Calculated properties

calcium ferrite-type CaAl2O4 (space group Pnma)
functional: G₀W₀@r²SCAN, before the exciton
theoretical band gap by G0W0, before the exciton: 8.37 eV